Calculated properties

crystal & case & functional & remark & log10 of the equilibrium site occupancy (fraction of sites) by the intact molecule at 250 °C, neglecting reactions \\
\hline
amorphous SiO2 with 4.1 OH per nm² & tetrakis(dimethylamido)titanium adsorbed on a full inhibitor layer of bis(dimethylamino)dimethylsilane (bound by SiMe2(NMe2)2 + H* → SiC4H12N* + C2H7N; 2.1 per nm²), less one molecule per cell,, 1.45 nm² cell, gas at 10 Pa & transition-state theory on ωB97M-V//r²SCAN+rVV10 & not checked against measurements; one patch of a glass that a learned potential made; the reference layer relaxed to a lower form; the slab has a lower form; with estimated vibrations & -7.6 \\